First-principles data

A Zn atom (bonded to 4 O at 1.89 to 1.99 Å) in amorphous InGaZnO4 (a-InGaZnO4) (pristine, quenched model 4) was studied in DFT (r2SCAN) (remark: such values missed their lab check; a learned potential made the glass), where its ⁶⁷Zn quadrupole coupling constant (C_Q) equals 22.3 MHz and its electric field gradient asymmetry parameter equals 0.40.